Calculations on bis(ethylcyclopentadienyl)ruthenium adsorbed on a full inhibitor layer of HCOOH (bound by HCOOH + NH2* → CHO2* + NH3; 4.3 per nm²), less one molecule per cell, on amorphous Si₃N₄, surface groups: 4.3 NH₂/nm² + 4.3 NH/nm² (1.16 nm² cell) with transition-state theory on rev-vdW-DF2//r2SCAN+rVV10 (remark: not checked against measurements; crowded by its periodic images; one patch of a glass that a learned potential made; the slab has a lower form; with estimated vibrations) yield a Arrhenius activation energy of molecular desorption (250 °C) of 0.82 eV, a log10 of the rate constant of molecular desorption in s⁻¹ (150 °C) of 8.5, a log10 of the rate constant of molecular desorption in s⁻¹ (250 °C) of 10.4 and a log10 of the rate constant of molecular desorption in s⁻¹ (350 °C) of 11.6.
With transition-state theory on rev-vdW-DF2//r2SCAN+rVV10, we obtain for HfCl4 adsorbed on a full inhibitor layer of (3-aminopropyl)triethoxysilane (bound by APTES + H* → SiC7H18NO2* + C2H6O; 1.4 per nm²), less one molecule per cell, on amorphous SiO₂ surface bearing 4.1 OH groups per nm² (1.45 nm² cell) (remark: not checked against measurements; one patch of a glass that a learned potential made; the slab has a lower form; with estimated vibrations) a Arrhenius activation energy of molecular desorption (250 °C) of 1.41 eV, a log10 of the rate constant of molecular desorption in s⁻¹ (150 °C) of 0.1, a log10 of the rate constant of molecular desorption in s⁻¹ (250 °C) of 3.3 and a log10 of the rate constant of molecular desorption in s⁻¹ (350 °C) of 5.5.
Calculations on (cyclopentadienyl)tris(dimethylamido)hafnium adsorbed on a full inhibitor layer of benzenethiol (bound by PhSH → C6H5* + S* + ½ H2; 1.9 per nm²), less one molecule per cell, on clean Ru(0001) surface (1.57 nm² cell) with transition-state theory on rev-vdW-DF2//r2SCAN+rVV10 (remark: not checked against measurements; with estimated vibrations) yield a Arrhenius activation energy of molecular desorption (250 °C) of 1.94 eV, a log10 of the rate constant of molecular desorption in s⁻¹ (150 °C) of 0.8, a log10 of the rate constant of molecular desorption in s⁻¹ (250 °C) of 5.2 and a log10 of the rate constant of molecular desorption in s⁻¹ (350 °C) of 8.2.
With transition-state theory on rev-vdW-DF2//r2SCAN+rVV10, we obtain for Mo(CO)6 adsorbed on a full inhibitor layer of (dimethylamino)trimethylsilane (bound by SiMe3(NMe2) + H* → SiC3H9* + C2H7N; 2.7 per nm²) on amorphous Al₂O₃ surface bearing 7.2 OH groups per nm² (1.11 nm² cell) (remark: not checked against measurements; one patch of a glass that a learned potential made; the slab has a lower form; with estimated vibrations) a Arrhenius activation energy of molecular desorption (250 °C) of 0.42 eV, a log10 of the rate constant of molecular desorption in s⁻¹ (150 °C) of 11.4, a log10 of the rate constant of molecular desorption in s⁻¹ (250 °C) of 12.4 and a log10 of the rate constant of molecular desorption in s⁻¹ (350 °C) of 13.0.
Calculations on isopropoxodimethylaluminium adsorbed on amorphous HfO2 with 6.7 OH per nm² (1.19 nm² cell) with transition-state theory on r2SCAN+rVV10 (remark: not checked against measurements; includes a rearrangement of the surface; one patch of a glass that a learned potential made) yield a Arrhenius activation energy of molecular desorption (250 °C) of 2.64 eV, a log10 of the prefactor of molecular desorption in s⁻¹ (250 °C) of 20.9, a log10 of the rate constant of molecular desorption in s⁻¹ (150 °C) of -10.6, a log10 of the rate constant of molecular desorption in s⁻¹ (250 °C) of -4.5, a log10 of the rate constant of molecular desorption in s⁻¹ (350 °C) of -0.5 and a log10 of the rate constant of molecular desorption in s⁻¹ (450 °C) of 2.4.
With transition-state theory on optB88-vdW//r2SCAN+rVV10, we obtain for MoCl5 adsorbed on a full inhibitor layer of acetic acid (bound by AcOH → C2H3O* + O* + ½ H2; 3.9 per nm²) on clean Mo(110) surface (1.54 nm² cell) (remark: not checked against measurements; with estimated vibrations) a Arrhenius activation energy of molecular desorption (400 °C) of 1.87 eV, a log10 of the rate constant of molecular desorption in s⁻¹ (250 °C) of 0.0, a log10 of the rate constant of molecular desorption in s⁻¹ (400 °C) of 4.1 and a log10 of the rate constant of molecular desorption in s⁻¹ (550 °C) of 6.6.